First-principles data

[r²SCAN+U] U5O13 (Pmmm, #47): magnetic moment = 0.00 μ_B/atom
[DFT-PBEsol] Ni2Al2Si (P3m1, #156): cell volume per atom = 12.9 Å³ per atom
[r²SCAN+U] Li4Co3CrO8 (R-3m): calculated minimum direct energy gap = 2.31 eV
[r²SCAN+U] CuMnF4 (P1, #1): formation enthalpy = -2.37 eV per atom
[DFT (r2SCAN)] Cs2PdI6 (I4/mmm, #139): cell volume per atom = 42.6 Å³ per atom
[PBE0] Ba4Mg3(CO3)6(C2O4) (C2, #5): formation enthalpy = -2.17 eV per atom
[DFT (r2SCAN)] spinel Fe2VO4: formation enthalpy = -1.91 eV per atom
[hybrid DFT (HSE06)] Cs2YbCl4 (I4/mmm, #139): calculated electronic band gap = 2.83 eV
[DFT-PBE] PrAlSi (I41md, #109) (remark: 4f moments left out): magnetic moment = 0.00 μ_B/atom
[DFT (r2SCAN)] ZnSi3C2N2 (P-4m2): magnetic moment = 0.00 μ_B/atom
[hybrid DFT (HSE06)] YOBr (I4/mmm, #139): calculated electronic band gap = 5.87 eV
[DFT (r2SCAN)] BaCd2CoO5 (I4/mcm, #140): site magnetic moment (max.) = 2.85 Bohr magnetons, μ_0M_s = 0.00 T, energy gain of the FM state over the most stable alternative spin configuration = -29 meV per magnetic atom
[DD-r²SCANH with spin-orbit coupling] NaCu3Te2 (R-3m, #166): calculated electronic band gap = 0.91 eV
[DFT (r2SCAN)] MoP (Pnma, #62): magnetic moment = 0.00 μ_B/atom
[DFT (r2SCAN)] GdZrReB6 (Pmma, #51): site magnetic moment (max.) = 6.96 Bohr magnetons, μ_0M_s = 0.86 T, abs((N_↑ − N_↓)/(N_↑ + N_↓)) at EF = 0.0 %, energy gain of the FM state over the most stable alternative spin configuration = 1 meV per magnetic atom
[DFT (r2SCAN)] BaB2O3F2 (P21, #4): cell volume per atom = 10.9 Å³ per atom